DFT results

gas-phase dissociative ionization e⁻ + BMe2(NHMe) → BMe2 + NHMe⁺ (rearranged) + 2 e⁻ | B2GP-PLYP-D3(BJ)//ωB97X-D3(BJ) (remark: not checked against measurements) | thermochemical threshold energy at 0 K 11.48 eV
gas-phase dissociative electron attachment e⁻ + tBuCHO → CH3C(CH2)(CH3)CHO + H⁻, parent molecule: 2,2-dimethylpropanal | CCSD(T)//ωB97X-D3(BJ) (remark: not checked against measurements) | thermochemical threshold energy at 0 K 3.59 eV
gas-phase dissociative electron attachment e⁻ + IrCp(NCMe) → Ir(NCMe) + Cp⁻, NCMe: acetonitrile | B2GP-PLYP-D3(BJ)//ωB97X-D3(BJ) (remark: not checked against measurements) | thermochemical threshold energy at 0 K 1.80 eV
gas-phase dissociative electron attachment e⁻ + Si(NEtMe)(OMe)3 → Si(OMe)3 + NEtMe⁻ | ωB97M-V//ωB97X-D3(BJ) (remark: not checked against measurements) | thermochemical threshold energy at 0 K 3.87 eV
gas-phase EI fragmentation Li(OAc) + e⁻ → [OAc]⁺ (rearrangement ion) + Li + 2e⁻ | B2GP-PLYP-D3(BJ)//ωB97X-D3(BJ) (remark: not checked against measurements) | thermochemical threshold energy at 0 K 12.75 eV
SiH2⁺ + SiH + 2e⁻ channel in electron ionization of gas-phase Si2H3, parent molecule: disilenyl radical | r²SCAN-D4//ωB97X-D3(BJ) (remark: not checked against measurements) | thermochemical threshold energy at 0 K 11.66 eV
the gas-phase dissociative ionization e⁻ + HfCpCl3 → HfCl3 + Cp⁺ + 2 e⁻ | PBE0-D3(BJ)//ωB97X-D3(BJ) (remark: not checked against measurements) | thermochemical threshold energy at 0 K 12.69 eV
gas-phase ion-pair formation e⁻ + BCl3(NHMe2) → BCl2(NHMe2)⁺ + Cl⁻ + e⁻ | PBE0-D3(BJ)//ωB97X-D3(BJ) (remark: not checked against measurements) | thermochemical threshold energy at 0 K 6.65 eV
gas-phase ion-pair formation e⁻ + TiCpBr3 → TiBr3⁻ + Cp⁺ + e⁻ | ωB97M-V//ωB97X-D3(BJ) (remark: not checked against measurements) | thermochemical threshold energy at 0 K 8.87 eV
gas-phase dissociative ionization e⁻ + SiH3(OtBu) → SiH2(OtBu) + H⁺ + 2 e⁻ | r²SCAN-D4//ωB97X-D3(BJ) (remark: not checked against measurements) | thermochemical threshold energy at 0 K 17.31 eV
gas-phase dissociative ionization e⁻ + ZnCl(acac) → ZnCl⁺ + acac + 2 e⁻, acac: acetylacetonato | B2GP-PLYP-D3(BJ)//ωB97X-D3(BJ) (remark: not checked against measurements) | thermochemical threshold energy at 0 K 13.18 eV
electron-induced loss of a singly charged fluorine cation from gas-phase IrF2Cl leaving neutral IrFCl and 2 free electrons | B2GP-PLYP-D3(BJ)//ωB97X-D3(BJ) (remark: not checked against measurements) | thermochemical threshold energy at 0 K 20.64 eV